With r²SCAN+rVV10, we obtain for Y4SbTeSe2 (P2/m) a modulus of elasticity in shear of 41.4 GPa, a tensile modulus of 105 GPa, a Poisson's ratio ν of 0.27, a crystallographic density D_x of 6.01 g/cm³, a bulk modulus of 75.1 GPa and a universal anisotropy index A^U of 1.9.
Calculations on ScZnGa (P-6m2) with DFT-r2SCAN yield a modulus of elasticity in shear of 68.9 GPa, a tensile modulus of 165 GPa, a Poisson's ratio ν of 0.20, a crystallographic density D_x of 5.77 g/cm³, a bulk modulus of 88.6 GPa and a universal anisotropy index A^U of 0.31.
Calculations on B2 ScCd (Pm-3m) with DFT-r2SCAN yield a modulus of elasticity in shear of 36.7 GPa, a tensile modulus of 94.5 GPa, a Poisson's ratio ν of 0.29, a crystallographic density D_x of 5.98 g/cm³, a bulk modulus of 73.6 GPa and a universal anisotropy index A^U of 2.7.
With DFT-r2SCAN, we obtain for La4RhIr2 (C2/m) a modulus of elasticity in shear of 19.0 GPa, a tensile modulus of 51.5 GPa, a Poisson's ratio ν of 0.36, a crystallographic density D_x of 8.64 g/cm³, a bulk modulus of 58.6 GPa and a universal anisotropy index A^U of 0.45.
Calculations on In3AsSe2S (Pmn21) with r²SCAN+rVV10 yield a modulus of elasticity in shear of 14.7 GPa, a tensile modulus of 38.1 GPa, a Poisson's ratio ν of 0.29, a crystallographic density D_x of 5.09 g/cm³, a bulk modulus of 30.4 GPa and a universal anisotropy index A^U of 2.4.
With DFT-r2SCAN, we obtain for BaCuCr2O8 (P-1) a modulus of elasticity in shear of 29.5 GPa, a tensile modulus of 74.3 GPa, a Poisson's ratio ν of 0.26, a crystallographic density D_x of 4.50 g/cm³, a bulk modulus of 47.4 GPa and a universal anisotropy index A^U of 1.4.
Calculations on Ag2NiAlF7 (Imma) with r²SCAN+U yield a modulus of elasticity in shear of 30.0 GPa, a tensile modulus of 80.8 GPa, a Poisson's ratio ν of 0.35, a crystallographic density D_x of 5.26 g/cm³, a bulk modulus of 86.8 GPa and a universal anisotropy index A^U of 0.31.
Calculations on Ca2Pd4GaSn3 (P-4m2) with DFT-r2SCAN yield a modulus of elasticity in shear of 14.8 GPa, a tensile modulus of 42.0 GPa, a Poisson's ratio ν of 0.42, a crystallographic density D_x of 7.22 g/cm³, a bulk modulus of 77.4 GPa and a universal anisotropy index A^U of 1.9.